Simulation summary

With DFT (r2SCAN), we obtain for CrRu5Al4 (P4/mmm) a states at the Fermi level per eV per atom of its element (Cr 3d) of 0.69, a states at the Fermi level per eV per atom of its element (Ru 4d) of 0.93 and a states at the Fermi level per eV per atom of its element (Al 3p) of 0.15.
With DFT (r2SCAN), we obtain for LaRuIrGa$_2$ (I$\bar{4}$m2, no. 119) a states at the Fermi level per eV per atom of its element (La 5d) of 0.53, a states at the Fermi level per eV per atom of its element (La 4f) of 0.034, a states at the Fermi level per eV per atom of its element (Ru 4d) of 0.36, a states at the Fermi level per eV per atom of its element (Ir 5d) of 0.14, a states at the Fermi level per eV per atom of its element (Ga 4s) of 0.020 and a states at the Fermi level per eV per atom of its element (Ga 4p) of 0.20.
Calculations on CaGaN (P4/nmm) with DFT (r2SCAN) yield a states at the Fermi level per eV per atom of its element (Ca 3d) of 0.049, a states at the Fermi level per eV per atom of its element (Ga 4s) of 0.047, a states at the Fermi level per eV per atom of its element (Ga 4p) of 0.16 and a states at the Fermi level per eV per atom of its element (N 2p) of 0.14.
With DFT (r2SCAN), we obtain for Ta$_6$IrSn (Pm$\bar{3}$, no. 200) a states at the Fermi level per eV per atom of its element (Ta 5d) of 0.90, a states at the Fermi level per eV per atom of its element (Ir 5d) of 0.37, a states at the Fermi level per eV per atom of its element (Sn 5s) of 0.043 and a states at the Fermi level per eV per atom of its element (Sn 5p) of 0.18.
With DFT (r2SCAN), we obtain for Ta$_5$NbRu$_4$ (C2/m, no. 12) a states at the Fermi level per eV per atom of its element (Ta 5d) of 0.58, a states at the Fermi level per eV per atom of its element (Nb 4d) of 0.93 and a states at the Fermi level per eV per atom of its element (Ru 4d) of 0.68.
Calculations on V2MnIr2CuAl2 (P-4m2) with DFT (r2SCAN) yield a states at the Fermi level per eV per atom of its element (V 3d) of 0.87, a states at the Fermi level per eV per atom of its element (Mn 3d) of 0.61, a states at the Fermi level per eV per atom of its element (Ir 5d) of 0.23, a states at the Fermi level per eV per atom of its element (Cu 3d) of 0.079 and a states at the Fermi level per eV per atom of its element (Al 3p) of 0.13.
Calculations on Li$_3$CdGa (P2$_1$/m, no. 11) with DFT (r2SCAN) yield a states at the Fermi level per eV per atom of its element (Cd 4d) of 0.005, a states at the Fermi level per eV per atom of its element (Ga 4s) of 0.040 and a states at the Fermi level per eV per atom of its element (Ga 4p) of 0.41.
Calculations on Sc2PdIn8 (P4/mmm) with DFT (r2SCAN) yield a states at the Fermi level per eV per atom of its element (Sc 3d) of 0.62, a states at the Fermi level per eV per atom of its element (Pd 4d) of 0.17, a states at the Fermi level per eV per atom of its element (In 5s) of 0.11 and a states at the Fermi level per eV per atom of its element (In 5p) of 0.22.